DFT results

Formula  Symmetry  Case  Functional  Result
intermetallic Ir3Ni2Cu  P3m1  -  PET-OMat-S (machine-learned potential)  lowest optical phonon at the zone centre (negative if imaginary) 47.16 cm⁻¹
titanium(II) selenide  Pnma  ε_biax = -3.6% in the (001) plane, all other strains zero  PBEsol  reflectance at 589 nm 47.90 %; refractive index at 589 nm 2.977; extinction coefficient at 589 nm 2.653; refractive index at 193 nm 2.178; extinction coefficient at 193 nm 2.247